Simulation summary

r2SCAN+rVV10 run on free-standing ZrO2 slab (parent phase: polar orthorhombic Pca21, orientation: (001), cation layers: 6), polarization axis c, +1.5% applied biaxial strain, adsorbate-free, faces identified by their as-cleaved polarity (remark: not checked against measurements; the film left that phase as it relaxed, and what it became depends on the search) finished: mean bond length of O bound to 2 cations (at the polarization's positive face) = 1.97 Å, mean Bader charge of O bound to 2 cations (at the polarization's positive face) = -1.21 e, mean bond length of O bound to 4 cations (at the polarization's positive face) = 2.25 Å, mean Bader charge of O bound to 4 cations (at the polarization's positive face) = -1.39 e
r2SCAN+rVV10 run on free-standing HfO2 slab (parent phase: polar orthorhombic Pca21, orientation: (010), cation layers: 6), unpassivated film, in-plane lattice biaxially strained by -1.5%, c is the polar axis (remark: not checked against measurements) finished: mean bond length of O bound to 2 cations (at the surface) = 2.02 Å, mean Bader charge of O bound to 2 cations (at the surface) = -1.27 e, mean bond length of O bound to 3 cations (at the surface) = 2.07 Å, mean Bader charge of O bound to 3 cations (at the surface) = -1.31 e, mean bond length of O bound to 4 cations (at the surface) = 2.19 Å, mean Bader charge of O bound to 4 cations (at the surface) = -1.34 e
r2SCAN+rVV10 run on free-standing Hf0.5Zr0.5O2 slab (parent phase: polar orthorhombic Pca21, orientation: (101), cation layers: 8), polar axis c, Hf and Zr in alternate planes, with 1 × (O replaced by N on the positive face and O replaced by F on the negative face) per 37 Å² cell (remark: not checked against measurements) finished: mean bond length of O bound to 2 cations (at the polarization's positive face) = 2.02 Å, mean Bader charge of O bound to 2 cations (at the polarization's positive face) = -1.28 e, mean bond length of O bound to 3 cations (at the polarization's positive face) = 2.13 Å, mean Bader charge of O bound to 3 cations (at the polarization's positive face) = -1.33 e